{"formula": "chalcopyrite ZnSiAs2", "xc": "mBEEF", "atomic volume [Å3/atom]": 21.5}